Calculated properties

An Al atom (in AlBr2; bonded to 2 Br, and to 3 O of the surface) of the adsorbed product of the step O-H* + AlBr3 → O-AlBr2* + HBr on surface-hydroxylated (0001) α-Al2O3 (areal density of bridging OH = 15.3 nm⁻²) (at a coverage of 0.73/nm²) was studied in r2SCAN ΔSCF on r2SCAN+rVV10 geometries (remark: its lab check passed, but had no case like this; the product may have lower forms), where its binding energy offset of the aluminum 2p3/2 photoemission peak from the substrate's own peak equals 1.12 eV, its Al 2p3/2 BE shift from the substrate line (initial-state part only) equals 1.14 eV and its final-state (screening) contribution to the Al 2p3/2 binding energy shift from the substrate line equals -0.02 eV.

An Al atom (bonded to 4 Co of the surface) of the adsorbed product of the step AlMe* → Al* + Me* (earlier: AlMe3 monomer dissociates at its bond to Me, then the fragment gives Me to the face) on clean (0001) surface of cobalt (at a coverage of 1.19/nm²) was studied in PBEsol ΔSCF on r2SCAN+rVV10 geometries (remark: not checked against measurements; the product may have lower forms), where its core-level Al 2p3/2 binding-energy shift (relative to Al bonded to 3 C in gaseous AlMe3, after adding the adsorbate-free surface's work function) equals -1.85 eV.

A surface Al atom (bonded to 3 N, and to N of the adsorbate; 0.1 Å above the adsorbate-free surface's top heavy atom) beside intact adsorbed SiMe3(NHSiMe3) on clean AlN(10-10) (at a coverage of 0.59/nm²) was studied in PBEsol ΔSCF on r2SCAN+rVV10 geometries (remark: its lab check passed, but had no case like this; at best metastable, as a reacted form is lower), where its binding energy offset of the aluminum 2p3/2 photoemission peak from the substrate's own peak equals 0.41 eV.

An Al atom (bonded to 2 C and Cl, and to O of the surface) of intact adsorbed AlMe2Cl on α-quartz SiO2(0001) with Si–O–Si bridges closing the surface and no hydroxyls (at a coverage of 0.70/nm²) was studied in HSE06 ΔSCF on r2SCAN+rVV10 geometries (remark: not checked against measurements), where its shift in Al 2p3/2 binding energy from that of Al bonded to 2 C and Cl in gas-phase dimethylaluminum chloride (DMAC) equals -1.44 eV.